First-principles data

otherwise H-covered Si(110), band of the Si-H stretch of SiH bonded to three Si (one mode per cell) at the reacting site before the step SiH2Cl* → SiH* + HCl(g) (at two bonded surface atoms (Ge-SiH2Cl and Ge-H)), 1.3 nm² cell by PBEsol -> vibrational frequency in the harmonic approximation 2052 cm⁻¹